Calculated properties

r2SCAN meta-GGA gives BaZn2Al3 [P6/mmm] a plasma energy ħω_p of 5.99 eV, an RMS Fermi velocity of 8.61 ×10⁵ m/s, a resistivity–mean free path product (ρλ) of 12.6 ×10⁻¹⁶ Ω m², an ωp,min of 5.86 eV, a maximum Drude plasma frequency of 6.26 eV and a ρλ product along the best axis of 12.3 ×10⁻¹⁶ Ω m². r2SCAN meta-GGA gives V2MoRu [P4/mmm] a plasma energy ħω_p of 5.06 eV, an RMS Fermi velocity of 6.17 ×10⁵ m/s, a resistivity–mean free path product (ρλ) of 13.0 ×10⁻¹⁶ Ω m², an ωp,min of 4.94 eV, a maximum Drude plasma frequency of 5.12 eV and a ρλ product along the best axis of 12.6 ×10⁻¹⁶ Ω m². r2SCAN meta-GGA gives Zr5CN4 [R-3m] a plasma energy ħω_p of 6.93 eV, an RMS Fermi velocity of 8.71 ×10⁵ m/s, a resistivity–mean free path product (ρλ) of 9.36 ×10⁻¹⁶ Ω m², an ωp,min of 6.48 eV, a maximum Drude plasma frequency of 7.14 eV and a ρλ product along the best axis of 8.84 ×10⁻¹⁶ Ω m². r2SCAN meta-GGA predicts that cubic intermetallic Y2RhPd [Fm-3m] has a plasma energy ħω_p of 5.75 eV, an RMS Fermi velocity of 7.12 ×10⁵ m/s and a resistivity–mean free path product (ρλ) of 10.9 ×10⁻¹⁶ Ω m². r2SCAN meta-GGA predicts that tetragonal strontium palladium copper silicide Sr2Pd3CuSi4 [P-4m2] has a plasma energy ħω_p of 5.06 eV, an RMS Fermi velocity of 6.62 ×10⁵ m/s, a resistivity–mean free path product (ρλ) of 13.4 ×10⁻¹⁶ Ω m², an ωp,min of 3.93 eV, a maximum Drude plasma frequency of 5.53 eV and a ρλ product along the best axis of 10.7 ×10⁻¹⁶ Ω m². r²SCAN+rVV10 gives orthorhombic intermetallic Ca4Ru [Ibam] a plasma energy ħω_p of 3.64 eV, an RMS Fermi velocity of 4.72 ×10⁵ m/s, a resistivity–mean free path product (ρλ) of 18.4 ×10⁻¹⁶ Ω m², an ωp,min of 3.43 eV, a maximum Drude plasma frequency of 3.98 eV and a ρλ product along the best axis of 15.8 ×10⁻¹⁶ Ω m². r²SCAN+rVV10 gives orthorhombic intermetallic Sr2InBi2 [Cmc2_1] a plasma energy ħω_p of 2.77 eV, an RMS Fermi velocity of 7.39 ×10⁵ m/s, a resistivity–mean free path product (ρλ) of 51.7 ×10⁻¹⁶ Ω m², an ωp,min of 0.75 eV, a maximum Drude plasma frequency of 4.68 eV and a ρλ product along the best axis of 19.0 ×10⁻¹⁶ Ω m². r2SCAN meta-GGA gives monoclinic rubidium nickel vanadium sulfide RbNiVS3 [P2_1/m] a plasma energy ħω_p of 1.28 eV, an RMS Fermi velocity of 1.45 ×10⁵ m/s, a resistivity–mean free path product (ρλ) of 51.7 ×10⁻¹⁶ Ω m², an ωp,min of 0.38 eV, a maximum Drude plasma frequency of 1.89 eV and a ρλ product along the best axis of 27.7 ×10⁻¹⁶ Ω m². r2SCAN meta-GGA predicts that trigonal titanium niobium tin nitride Ti3NbSn2N2 [P3m1] has a plasma energy ħω_p of 4.98 eV, an RMS Fermi velocity of 4.97 ×10⁵ m/s, a resistivity–mean free path product (ρλ) of 11.2 ×10⁻¹⁶ Ω m², an ωp,min of 3.14 eV, a maximum Drude plasma frequency of 5.68 eV and a ρλ product along the best axis of 8.57 ×10⁻¹⁶ Ω m². r2SCAN meta-GGA predicts that Zr3Ir [I-42m] has a plasma energy ħω_p of 2.03 eV, an RMS Fermi velocity of 1.83 ×10⁵ m/s, a resistivity–mean free path product (ρλ) of 23.6 ×10⁻¹⁶ Ω m², an ωp,min of 1.93 eV, a maximum Drude plasma frequency of 2.20 eV and a ρλ product along the best axis of 19.8 ×10⁻¹⁶ Ω m². r2SCAN meta-GGA gives tetragonal intermetallic La3ScMg2 [P4/mmm] a plasma energy ħω_p of 2.90 eV, an RMS Fermi velocity of 2.85 ×10⁵ m/s, a resistivity–mean free path product (ρλ) of 18.6 ×10⁻¹⁶ Ω m², an ωp,min of 2.39 eV, a maximum Drude plasma frequency of 3.13 eV and a ρλ product along the best axis of 15.8 ×10⁻¹⁶ Ω m². r2SCAN meta-GGA gives orthorhombic hafnium rhodium silicide Hf3RhSi3 [Cmcm] a plasma energy ħω_p of 2.75 eV, an RMS Fermi velocity of 4.38 ×10⁵ m/s, a resistivity–mean free path product (ρλ) of 29.2 ×10⁻¹⁶ Ω m², an ωp,min of 2.10 eV, a maximum Drude plasma frequency of 3.59 eV and a ρλ product along the best axis of 17.4 ×10⁻¹⁶ Ω m². r2SCAN meta-GGA predicts that orthorhombic scandium palladium silicide ScPdSi2 [Cmcm] has a plasma energy ħω_p of 4.34 eV, an RMS Fermi velocity of 6.11 ×10⁵ m/s, a resistivity–mean free path product (ρλ) of 16.8 ×10⁻¹⁶ Ω m², an ωp,min of 2.68 eV, a maximum Drude plasma frequency of 5.14 eV and a ρλ product along the best axis of 12.0 ×10⁻¹⁶ Ω m². r2SCAN meta-GGA gives quaternary Heusler MnFeCoGe a plasma energy ħω_p of 6.01 eV, an RMS Fermi velocity of 4.50 ×10⁵ m/s, a resistivity–mean free path product (ρλ) of 7.56 ×10⁻¹⁶ Ω m² and a spin polarization of the current of 62 %. r2SCAN meta-GGA predicts that CaCo2AsN [Cmcm] has a plasma energy ħω_p of 1.78 eV, an RMS Fermi velocity of 1.62 ×10⁵ m/s, a resistivity–mean free path product (ρλ) of 28.7 ×10⁻¹⁶ Ω m², an ωp,min of 1.72 eV, a maximum Drude plasma frequency of 1.87 eV and a ρλ product along the best axis of 25.0 ×10⁻¹⁶ Ω m². r2SCAN meta-GGA gives tetragonal intermetallic Mn3Ni12In [P4/mmm] a plasma energy ħω_p of 4.44 eV, an RMS Fermi velocity of 4.27 ×10⁵ m/s, a resistivity–mean free path product (ρλ) of 12.6 ×10⁻¹⁶ Ω m², an ωp,min of 3.88 eV, a maximum Drude plasma frequency of 4.70 eV and a ρλ product along the best axis of 10.8 ×10⁻¹⁶ Ω m². r²SCAN+rVV10 gives trigonal CuAs2Se [P3m1] a plasma energy ħω_p of 4.19 eV, an RMS Fermi velocity of 6.11 ×10⁵ m/s, a resistivity–mean free path product (ρλ) of 17.7 ×10⁻¹⁶ Ω m², an ωp,min of 3.11 eV, a maximum Drude plasma frequency of 4.64 eV and a ρλ product along the best axis of 14.7 ×10⁻¹⁶ Ω m². r²SCAN+rVV10 gives EuAgSb [P63/mmc] a plasma energy ħω_p of 1.53 eV, an RMS Fermi velocity of 3.99 ×10⁵ m/s, a resistivity–mean free path product (ρλ) of 91.7 ×10⁻¹⁶ Ω m², an ωp,min of 0.96 eV, a maximum Drude plasma frequency of 1.74 eV and a ρλ product along the best axis of 75.0 ×10⁻¹⁶ Ω m². r2SCAN meta-GGA predicts that tetragonal lanthanum nickel gold germanide La2NiAu3Ge4 [P-4m2] has a plasma energy ħω_p of 4.19 eV, an RMS Fermi velocity of 5.51 ×10⁵ m/s, a resistivity–mean free path product (ρλ) of 16.4 ×10⁻¹⁶ Ω m², an ωp,min of 3.42 eV, a maximum Drude plasma frequency of 4.53 eV and a ρλ product along the best axis of 13.9 ×10⁻¹⁶ Ω m². r2SCAN meta-GGA gives TiZnSb [P4/nmm] a plasma energy ħω_p of 2.80 eV, an RMS Fermi velocity of 3.81 ×10⁵ m/s, a resistivity–mean free path product (ρλ) of 25.3 ×10⁻¹⁶ Ω m², an ωp,min of 2.54 eV, a maximum Drude plasma frequency of 2.93 eV and a ρλ product along the best axis of 23.4 ×10⁻¹⁶ Ω m². r2SCAN meta-GGA predicts that orthorhombic intermetallic Y5MgIn6 [Immm] has a plasma energy ħω_p of 2.72 eV, an RMS Fermi velocity of 3.63 ×10⁵ m/s, a resistivity–mean free path product (ρλ) of 27.2 ×10⁻¹⁶ Ω m², an ωp,min of 2.44 eV, a maximum Drude plasma frequency of 3.03 eV and a ρλ product along the best axis of 22.2 ×10⁻¹⁶ Ω m². r2SCAN meta-GGA predicts that tetragonal intermetallic Ir4PtIn5 [P4/mmm] has a plasma energy ħω_p of 5.87 eV, an RMS Fermi velocity of 8.65 ×10⁵ m/s, a resistivity–mean free path product (ρλ) of 14.1 ×10⁻¹⁶ Ω m², an ωp,min of 5.55 eV, a maximum Drude plasma frequency of 6.45 eV and a ρλ product along the best axis of 12.4 ×10⁻¹⁶ Ω m². r2SCAN meta-GGA predicts that tetragonal scandium nickel rhodium silicide Sc2Ni3RhSi4 [P-4m2] has a plasma energy ħω_p of 4.56 eV, an RMS Fermi velocity of 5.35 ×10⁵ m/s, a resistivity–mean free path product (ρλ) of 13.1 ×10⁻¹⁶ Ω m², an ωp,min of 4.12 eV, a maximum Drude plasma frequency of 4.76 eV and a ρλ product along the best axis of 11.7 ×10⁻¹⁶ Ω m². r2SCAN meta-GGA gives orthorhombic intermetallic YGa2 [Imma] a plasma energy ħω_p of 4.11 eV, an RMS Fermi velocity of 5.14 ×10⁵ m/s, a resistivity–mean free path product (ρλ) of 15.9 ×10⁻¹⁶ Ω m², an ωp,min of 3.76 eV, a maximum Drude plasma frequency of 4.70 eV and a ρλ product along the best axis of 11.4 ×10⁻¹⁶ Ω m². r2SCAN meta-GGA gives orthorhombic Eu2SiN3 [Cmce] a plasma energy ħω_p of 1.00 eV, an RMS Fermi velocity of 0.79 ×10⁵ m/s, a resistivity–mean free path product (ρλ) of 42.4 ×10⁻¹⁶ Ω m², an ωp,min of 0.70 eV, a maximum Drude plasma frequency of 1.40 eV and a ρλ product along the best axis of 23.2 ×10⁻¹⁶ Ω m². r2SCAN meta-GGA gives tetragonal intermetallic LaMg2AuGa [I4mm] a plasma energy ħω_p of 4.40 eV, an RMS Fermi velocity of 5.23 ×10⁵ m/s, a resistivity–mean free path product (ρλ) of 14.8 ×10⁻¹⁶ Ω m², an ωp,min of 4.28 eV, a maximum Drude plasma frequency of 4.62 eV and a ρλ product along the best axis of 14.3 ×10⁻¹⁶ Ω m². r2SCAN meta-GGA gives CaY [R-3m] a plasma energy ħω_p of 2.42 eV, an RMS Fermi velocity of 3.26 ×10⁵ m/s, a resistivity–mean free path product (ρλ) of 29.3 ×10⁻¹⁶ Ω m², an ωp,min of 2.17 eV, a maximum Drude plasma frequency of 2.54 eV and a ρλ product along the best axis of 27.1 ×10⁻¹⁶ Ω m². r2SCAN meta-GGA predicts that tetragonal Sc2MgCu2Au2Al [P-4m2] has a plasma energy ħω_p of 4.94 eV, an RMS Fermi velocity of 5.64 ×10⁵ m/s, a resistivity–mean free path product (ρλ) of 12.1 ×10⁻¹⁶ Ω m², an ωp,min of 4.94 eV, a maximum Drude plasma frequency of 4.95 eV and a ρλ product along the best axis of 12.1 ×10⁻¹⁶ Ω m². r2SCAN meta-GGA gives tetragonal intermetallic WMo4 [I4/m] a plasma energy ħω_p of 7.74 eV, an RMS Fermi velocity of 8.35 ×10⁵ m/s, a resistivity–mean free path product (ρλ) of 7.24 ×10⁻¹⁶ Ω m², an ωp,min of 7.73 eV, a maximum Drude plasma frequency of 7.75 eV and a ρλ product along the best axis of 7.18 ×10⁻¹⁶ Ω m². r²SCAN+U+rVV10 predicts that triclinic rubidium titanium bromide RbTi2Br8 [P-1] has a plasma energy ħω_p of 0.28 eV, an RMS Fermi velocity of 0.30 ×10⁵ m/s, a resistivity–mean free path product (ρλ) of 201 ×10⁻¹⁶ Ω m², an ωp,min of 0.22 eV, a maximum Drude plasma frequency of 0.35 eV and a ρλ product along the best axis of 135 ×10⁻¹⁶ Ω m². r2SCAN meta-GGA predicts that orthorhombic intermetallic Ba6Mg5Ag [Cmmm] has a plasma energy ħω_p of 3.30 eV, an RMS Fermi velocity of 4.58 ×10⁵ m/s, a resistivity–mean free path product (ρλ) of 21.8 ×10⁻¹⁶ Ω m², an ωp,min of 3.09 eV, a maximum Drude plasma frequency of 3.49 eV and a ρλ product along the best axis of 19.4 ×10⁻¹⁶ Ω m². r2SCAN meta-GGA gives tetragonal calcium copper gallium germanide Ca2CuGa3Ge4 [P-4m2] a plasma energy ħω_p of 5.36 eV, an RMS Fermi velocity of 9.56 ×10⁵ m/s, a resistivity–mean free path product (ρλ) of 18.6 ×10⁻¹⁶ Ω m², an ωp,min of 1.70 eV, a maximum Drude plasma frequency of 6.45 eV and a ρλ product along the best axis of 13.2 ×10⁻¹⁶ Ω m².